Computed values

MACE-MPA-0 (machine-learned potential) predicts that InAl3N2As2 (P3m1) has a lowest zone-center optical phonon frequency (negative if imaginary) of 58.42 cm-1.